DFT results

compound & space group & case & method & remark & result \\
\hline
zircon-type ZrSiO$_4$ & - & $\mathrm{Au_{Zr}}$ & HSE06 hybrid DFT & - & distance from the Au atom to its nearest neighbour, O (charge +3) 1.93 Å; displacement of the Au atom from the lattice site (charge +3) 0.45 Å; distance from the Au atom to its nearest neighbour, O (charge +2) 2.00 Å; displacement of the Au atom from the lattice site (charge +2) 0.46 Å; distance from the Au atom to its nearest neighbour, O (charge +1) 1.97 Å; displacement of the Au atom from the lattice site (charge +1) 0.45 Å \\
tetragonal barium titanate & - & $\mathrm{Au_{Ti}}$ & HSE06 hybrid DFT & the perfect host is probably unstable at 0 K & distance from the Au atom to its nearest neighbour, O (charge -3) 2.23 Å; displacement of the Au atom from the lattice site (charge -3) 0.10 Å \\
α-gallium oxide & R$\bar{3}$c, no. 167 & $\mathrm{Au_{i}}$ & r2SCAN meta-GGA & the guest may have taken a host atom's site & distance from the Au atom to its nearest neighbour, O (charge +5) 1.99 Å; distance from the Au atom to its nearest neighbour, O (charge +4) 1.99 Å; distance from the Au atom to its nearest neighbour, O (charge +2) 2.07 Å \\
cubic strontium titanate & Pm$\bar{3}$m, no. 221 & $\mathrm{Au_{Sr}}$ & HSE06 hybrid DFT & this charge state isn't settled & distance from the Au atom to its nearest neighbour, O (charge +3) 1.98 Å; displacement of the Au atom from the lattice site (charge +3) 0.66 Å; distance from the Au atom to its nearest neighbour, O (charge +1) 1.98 Å; displacement of the Au atom from the lattice site (charge +1) 1.45 Å; distance from the Au atom to its nearest neighbour, O (charge -1) 2.62 Å; displacement of the Au atom from the lattice site (charge -1) 0.05 Å \\